Q: What does transition-state theory on r2SCAN+rVV10 give for RuO4 adsorbed on a full inhibitor layer of hexafluoroacetylacetone (enol) (bound by Hhfac + NH2* → C5HO2F6* + NH3; 1.7 per nm²) on amorphous Si3N4, surface groups: 4.3 NH2/nm² + 4.3 NH/nm² (cell footprint 1.16 nm²) (remark: not checked against measurements; one patch of a glass that a learned potential made; the slab has a lower form; with estimated vibrations)?
A: The Arrhenius Ea for molecular desorption at 250 °C is 0.37 eV, the log10 of the prefactor of molecular desorption in s⁻¹ at 250 °C is 15.4, the log10 of the rate coefficient for molecular desorption in s⁻¹ at 150 °C is 10.9, the log10 of the rate coefficient for molecular desorption in s⁻¹ at 250 °C is 11.8 and the log10 of the rate coefficient for molecular desorption in s⁻¹ at 350 °C is 12.4.

Q: What does r²SCAN give for an O atom (neighbours Ga at 1.84 Å (which has 5 O), Ga at 1.86 Å (4 O), Ga at 1.88 Å (5 O); 2.57 Å from the defect) at interstitial H (charge -1; as H on metal; nearest metals Ga at 1.6 Å, Ga at 2.8 Å, Ga at 2.9 Å, Ga at 3.0 Å and Ga at 3.2 Å) in amorphous Ga2O3 (a-Ga2O3) (remark: such values missed their lab check; a learned potential made the glass; usually not the lowest form at this charge)?
A: The ¹⁷O NMR quadrupolar coupling parameter C_Q is 3.58 MHz and the electric field gradient asymmetry parameter is 0.12.